First-principles data

W5S6Se4 in Cm, neutral S vacancy (site 5 of 6), 30-atom cell, from the pure elements / PBE+D3(BJ) / formation energy 3.50 eV